First-principles data

Formula	Symmetry	System	Method	Remark	Result
Ca2OF2	Cmmm	at 4.5 GPa	PBEsol	doubtful	hole effective mass (harmonic mean over directions) 2.449 m_0
K2ReCl3Br3	R3m	-	PBEsol	doubtful: it includes the strain energy of another functional's geometry	formation energy from the elements -1.19 eV per atom